Computed values

SnSi₂ (Cm) by DFT (PBEsol) => VRH shear modulus G 43.18 GPa, aggregate Young's modulus Y (VRH) 107.4 GPa, ν_VRH 0.244, hardness (Vickers, empirical estimate) 6.521 GPa, vL (polycrystal) 5.668 km/s, S-wave velocity of the polycrystalline material 3.299 km/s
Zn3SeS2 (Imm2) by DFT (r2SCAN) => energy of mixing ΔE_mix (reference states: ZnSe and ZnS, both in space group F4̄3m) 6.361 meV/atom
Ca2SnGe (Amm2), In substituting for Sn, 25% In by PBEsol+D3 => density of states within about 0.4 eV of the Fermi energy 0.423 states/eV per atom
CaI2 (Pnnm), (001) surface, 9.1 Å film by HSE06@PBE => electron affinity 2.08 eV
ordered NbAs₀.₅P₀.₅ (Imm2), (100) facet, 5.1 Å film by revPBE (remark: doubtful: it includes the strain energy of another functional's geometry) => E_surf 2.20 J m⁻²
fcc thorium, (110) facet, 10.5 Å film by DFT (r2SCAN) => E_surf 1.36 J m⁻²
InS (P63/mmc), sheet, 4 layers by DFT (PBEsol) => valence band maximum below the vacuum level 5.89 eV
GeSi₂ (C2/m), neutral germanium-site vacancy, 36-atom cell by hybrid DFT (HSE06) => net spin magnetisation per cell 2 μ_B, highest spin magnetic moment among all atomic sites 0.214 μ_B
Cd2AsI (P3m1), sheet, 3 layers by PBE+D3(BJ) => avg. NN distance rNN 2.686 angstrom, thickness between the outermost atoms 19.31 angstrom, mean spacing of neighbouring layers 7.581 angstrom
ordered In₀.₅Ga₀.₅Se (P3̄m1) by PET-OMat-S+D3(BJ) (machine-learned potential) => VRH shear modulus G 15.49 GPa, aggregate Young's modulus Y (VRH) 39.57 GPa, elastic stiffness c11 71.77 GPa, elastic stiffness c12 24.22 GPa, elastic stiffness c13 11.80 GPa, elastic stiffness c33 41.30 GPa
NiTiGe₂ (Pmn2₁) by PET-OMat-S (machine-learned potential) (remark: without LO-TO splitting) => ω_max(Γ) 294 cm-1
zincblende aluminium nitride by PBEsol0 => computed width of the largest electronic gap close to EF 5.192 eV, computed highest occupied to lowest unoccupied eigenvalue gap 5.192 eV; vs experiment: band gap = 5.34 eV (zinc blende, indirect)
Hg₃CdI₃Br₅ (Pmm2) by PBE+D3(BJ) => volume per atom 35.9 Å³/atom
anatase iridium(IV) oxide (I4₁/amd), (001) facet, 4.8 Å film by DFT (PBEsol) => E_surf 1.46 J m⁻²
TiSnS4 (Imma), (110) surface, 7.5 Å film by DFT (PBEsol) => valence band maximum below the vacuum level 6.09 eV
ordered Ta₀.₅Nb₀.₅Cl₄ (C2) by PBE+D3(BJ) (remark: doubtful) => CBM effective mass 2.26 m₀